| compound | symmetry | case | theory | remark | result |
|---|---|---|---|---|---|
| Zr4NbZn3 | P4/mmm, No. 123 | Ta replacing Nb, 1 out of 4 | DFT (PBEsol) | - | near-Fermi-level density of states (DOS, window half-width ≈ 0.4 eV) 0.850 states/eV per atom |
| MgVGe | P4/nmm, No. 129 | neutral vacancy on the vanadium sublattice, simulation box of 24 atoms | HSE12s | - | near-Fermi-level density of states (DOS, window half-width ≈ 0.4 eV) 0.449 states/eV per atom |
| Ba2SrCa | P4/mmm, No. 123 | - | DFT (PBEsol) | - | near-Fermi-level density of states (DOS, window half-width ≈ 0.4 eV) 1.493 states/eV per atom |
| Ta2WGe6 | C222, No. 21 | - | DFT-LDA | - | near-Fermi-level density of states (DOS, window half-width ≈ 0.4 eV) 0.334 states/eV per atom |
| SrCo3Ge2 | P6/mmm, No. 191 | As replacing Ge, 1 out of 12 | HISS | - | near-Fermi-level density of states (DOS, window half-width ≈ 0.4 eV) 0.305 states/eV per atom |
| fcc Al | - | neutral O interstitial, simulation box of 27 atoms | DFT-LDA | doubtful: the k-mesh, or the interpolation on it, may be too coarse | near-Fermi-level density of states (DOS, window half-width ≈ 0.4 eV) 0.372 states/eV per atom |
| BaPdSnSi2 | I4mm, No. 107 | neutral Si-on-Sn antisite defect, simulation box of 25 atoms | SCAN | - | near-Fermi-level density of states (DOS, window half-width ≈ 0.4 eV) 0.337 states/eV per atom |
| Ni3Au5 | Cmmm | Ag substituting for Au (site 1 of 3), 1 in 20 | DFT (PBEsol) | - | near-Fermi-level density of states (DOS, window half-width ≈ 0.4 eV) 1.391 states/eV per atom; spin polarization ratio near the Fermi energy -11.46 %; total spin moment m_s of the cell 1.281 Bohr magnetons; maximum spin magnetic moment on a single atom 0.128 Bohr magnetons |
| TaSi2 | P3212, No. 153 | Li replacing Si, 1 out of 18 | DFT (PBEsol) | - | near-Fermi-level density of states (DOS, window half-width ≈ 0.4 eV) 0.275 states/eV per atom |
| Sn3PtS5Te3 | Cm, No. 8 | Bi replacing Sn (site 1 of 3), 1 out of 6 | r²SCAN+D3(BJ) | - | near-Fermi-level density of states (DOS, window half-width ≈ 0.4 eV) 0.189 states/eV per atom |
| C15 YbFe2 | Fd-3m | Ni substituting for Fe, 1 in 16 | PBEsol+SOC | 4f moments left out | near-Fermi-level density of states (DOS, window half-width ≈ 0.4 eV) 1.050 states/eV per atom; total spin moment m_s of the cell 24.56 Bohr magnetons; maximum spin magnetic moment on a single atom 1.738 Bohr magnetons; largest absolute orbital contribution to an atom's magnetic moment 0.043 Bohr magnetons |
| Ti8Al | I4/mmm | Ta substituting for Ti (next to 2 Al and 10 Ti), 1 in 24 | hybrid DFT (HSE06) | - | near-Fermi-level density of states (DOS, window half-width ≈ 0.4 eV) 0.744 states/eV per atom |
| BaMg6Ag4 | P-6m2, No. 187 | - | DFT (PBEsol) | - | near-Fermi-level density of states (DOS, window half-width ≈ 0.4 eV) 0.543 states/eV per atom |
| Ni7Ge4 | P-6m2, No. 187 | neutral vacancy on the Ni sublattice (site 1 of 4), simulation box of 33 atoms | MVS | - | near-Fermi-level density of states (DOS, window half-width ≈ 0.4 eV) 0.534 states/eV per atom |
| Pd5SnP | P4/mmm, No. 123 | - | LDA (VWN) | - | near-Fermi-level density of states (DOS, window half-width ≈ 0.4 eV) 0.416 states/eV per atom |
| TiTa4Mo5 | P4/mmm, No. 123 | - | r²SCAN+SOC | - | near-Fermi-level density of states (DOS, window half-width ≈ 0.4 eV) 0.931 states/eV per atom |
| RuPt4Pd | P4/mmm, No. 123 | - | HSE12 | doubtful: the cells may be in different spin or electronic states, so their differences needn't come from the stated change | near-Fermi-level density of states (DOS, window half-width ≈ 0.4 eV) 0.804 states/eV per atom |
| NiAs-type AlP | P63/mmc, No. 194 | As replacing Al, 1 out of 18 | DFT (PBEsol) | - | near-Fermi-level density of states (DOS, window half-width ≈ 0.4 eV) 0.187 states/eV per atom |
| Au4In4Sn3Sb | P1 | neutral In vacancy (next to 4 Au, 3 In and 3 Sn), 36-atom cell | DFT (PBEsol) | - | near-Fermi-level density of states (DOS, window half-width ≈ 0.4 eV) 0.389 states/eV per atom |
| Ti3TaNb2Ru6 | P-3m1, No. 164 | neutral vacancy on the Ru sublattice (next to 4 Nb and 4 Ti), simulation box of 36 atoms | DFT (PBEsol) | - | near-Fermi-level density of states (DOS, window half-width ≈ 0.4 eV) 0.879 states/eV per atom |
| Ru2Al3 | I4/mmm, No. 139 | As replacing Ru, 1 out of 10 | DFT (r2SCAN) | - | near-Fermi-level density of states (DOS, window half-width ≈ 0.4 eV) 0.298 states/eV per atom |
| TaFeCo4 | F-43m, No. 216 | Sc replacing Ta, 1 out of 4 | HSE12s | - | near-Fermi-level density of states (DOS, window half-width ≈ 0.4 eV) 0.368 states/eV per atom; spin polarization ratio near the Fermi energy -13.49 %; total spin moment m_s of the cell 40.56 Bohr magnetons; maximum spin magnetic moment on a single atom 3.482 Bohr magnetons |
| Sc6Al2CO | Fm-3m, No. 225 | neutral Al self-interstitial, simulation box of 30 atoms | vdW-DF3-opt1 | - | near-Fermi-level density of states (DOS, window half-width ≈ 0.4 eV) 0.537 states/eV per atom |
| YScSe2 | P4/mmm, No. 123 | neutral Se-on-Sc antisite defect, simulation box of 32 atoms | DFT (r2SCAN) | - | near-Fermi-level density of states (DOS, window half-width ≈ 0.4 eV) 0.505 states/eV per atom |